Task: estimate the transition-state theory on optB88-vdW//r2SCAN+rVV10 result for hydridodimethylaluminium adsorbed on amorphous Si3N4 surface with 4.3 NH2 nm⁻² and 4.3 NH nm⁻² (slab cell with a surface area of 1.16 nm²) (remark: not checked against measurements; one patch of a glass that a learned potential made; the slab has a lower form).
Answer: activation energy for molecular desorption from the Arrhenius equation at 250 °C 1.72 eV, common logarithm of k_des in s⁻¹ for the molecularly adsorbed species leaving intact at 150 °C -1.6, common logarithm of k_des in s⁻¹ for the molecularly adsorbed species leaving intact at 250 °C 2.3, common logarithm of k_des in s⁻¹ for the molecularly adsorbed species leaving intact at 350 °C 4.9 and common logarithm of k_des in s⁻¹ for the molecularly adsorbed species leaving intact at 450 °C 6.8

Task: estimate the transition-state theory on r2SCAN+rVV10 result for B2H6 adsorbed on amorphous SiO2 with 4.1 OH per nm² (1.45 nm² cell) (remark: not checked against measurements; one patch of a glass that a learned potential made; the slab has a lower form).
Answer: activation energy for molecular desorption from the Arrhenius equation at 250 °C 0.28 eV, log10 of the prefactor of molecular desorption in s⁻¹ at 250 °C 14.5, common logarithm of k_des in s⁻¹ for the molecularly adsorbed species leaving intact at 150 °C 11.2, common logarithm of k_des in s⁻¹ for the molecularly adsorbed species leaving intact at 250 °C 11.9, common logarithm of k_des in s⁻¹ for the molecularly adsorbed species leaving intact at 350 °C 12.3 and common logarithm of k_des in s⁻¹ for the molecularly adsorbed species leaving intact at 450 °C 12.6